Computed values

Crystal	Space group	Theory	Result
Li3Cs2I5	C2/m, #12	r2SCAN+rVV10	elastic constant C44 6.6 GPa; elastic constant C55 7.7 GPa; elastic constant C66 10.7 GPa; elastic constant C15 -0.3 GPa; elastic constant C25 -0.5 GPa; elastic constant C35 1.7 GPa
Pt7Ni4	P-1, #2	r2SCAN	elastic constant C24 3.8 GPa; elastic constant C25 5.7 GPa; elastic constant C26 -19.2 GPa; elastic constant C34 -17.5 GPa; elastic constant C35 5.4 GPa; elastic constant C36 24.3 GPa
Zn4Sc3La	P4/mmm, #123	r2SCAN	elastic constant C11 138 GPa; elastic constant C12 16.3 GPa; elastic constant C13 52.6 GPa; elastic constant C33 102 GPa; elastic constant C44 41.8 GPa; elastic constant C66 18.4 GPa
Zn4Ba3Ge4	Immm, #71	r2SCAN	elastic constant C11 116 GPa; elastic constant C12 25.3 GPa; elastic constant C13 30.5 GPa; elastic constant C22 74.1 GPa; elastic constant C23 31.0 GPa; elastic constant C33 99.2 GPa